Calculated properties

At the r²SCAN level, the recoil ejection of CH from the surface of 4H-SiC(000-1), with one H on each top C atom (0.98 nm² cell, 0 K, initial velocity along the outward normal given to the whole CH unit, which is anchored by 3 C-Si bonds and whose C sits 1.10 Å below the top atom) (remark: Bader's method divides the host's own bonds unreliably) shows a q_Bader of the kicked C (before the kick) of -2.09 e and an avg. Bader charge (bonded Si neighbors, pre-kick) of 2.74 e.